DFT results

- GaPt2Zr2P in No. 122: HISS theoretical smallest direct gap 1.607 eV
- Mg3STe2 in No. 164, +2% biaxial strain in the (10-10) plane, other dimensions held: WC theoretical smallest direct gap 0.974 eV
- AgHg2InS4 in I-42m, +1% uniaxial strain along [001]: HSE06 theoretical smallest direct gap 0.914 eV, energy relative to the unstrained cell 0.218 meV/atom, uniaxial stress, positive in tension 0.279 GPa
- SrSe3 in Pc: r2SCANh+SOC theoretical smallest direct gap 1.400 eV